{"formula": "Zn2ScGe", "sg": "P4/mmm", "xc": "r²SCAN", "volume [Å³/atom]": 16.4}
{"formula": "Sr2RhHfO6", "sg": "C2/m", "case": "(100) surface", "xc": "r²SCAN", "surface energy [J/m2]": 1.33}